First-principles data

| Crystal | Space group | Method | Result |
|---|---|---|---|
| HfZrTiPd4As4 | Pm | r2SCAN | Zr quadrupolar coupling constant C<sub>Q</sub> (absolute value) 14.3 MHz; highest Zr NQR frequency 4.30 MHz; zz component of the Ti electric-field-gradient tensor in its principal axis system 2.62 ×10²¹ V/m²; asymmetry parameter η of the Ti EFG tensor 0.84; Ti quadrupolar coupling constant C<sub>Q</sub> (absolute value) 15.7 MHz; highest Ti NQR frequency 3.10 MHz |
| Ba<sub>2</sub>CeO<sub>6</sub>U | C2/m | r2SCAN+U shifted to the HSE06 gap | zero-frequency electronic refractive index 1.96; optical dielectric constant 3.84; 589 nm refractive index 1.99; optical anisotropy Δn in the long-wavelength limit 0.023; birefringence Δn at 589 nm 0.024; V<sub>d</sub> 37 |
| SrThN2 | P63/mmc | r2SCAN | electron effective mass in the ab plane 0.64 m0; electron m* (∥ c) 0.42 m0 |
| Ir<sub>3</sub>Rh<sub>13</sub> | Amm2 | r2SCAN | average Bader volume of Rh 13.6 Å^3; average Bader volume of Ir 14.9 Å^3 |